Calculated properties

Crystal; Symmetry; Method; Result
Ca₃ZnO; I4/mcm; r²SCAN; average volume per atom 22.1 Å³ per atom
Gd₂H₄S; R-3m; HSE; "calculated direct gap Eg^dir 2.22 eV; calculated E_gap with SO coupling 2.00 eV"
LaMgCu; P-62m; r2SCAN with the coupling to phonons; Sommerfeld constant from r2SCAN with any spin-orbit coupling correction included 11.55 mJ/(mol K²)
BaH(OH); P4/nmm; Slack's formula on r2SCAN's elastic constants; κ_lat at 300 K from Slack's equation 2.8 W m⁻¹ K⁻¹
CdAlSbS; R3m; G₀W₀@r2SCAN; calculated Eg,dir − Eg (G0W0, no excitonic effects) 0.00 eV
Ca₃Bi₂Te₆; R-3m; r2SCANh; net magnetic moment μ 0.00 μ_B/atom
NaInSe₂; R-3m; r2SCAN+rVV10; "electron effective mass in the lightest direction 0.32 m₀; electron effective mass in the heaviest direction 0.50 m₀; splitting between the lowest and next conduction bands at the conduction band minimum 2.76 eV; minimum energy separation to the next conduction band for states near the CBM 2.68 eV; magnitude of the exchange splitting of the conduction band edge 0.00 eV; effective hole mass mh* along the direction of smallest mass 0.52 m₀"
melilite-type Na₂LiBe₂F₇; -; r²SCAN; formation energy from the elements -3.31 eV/atom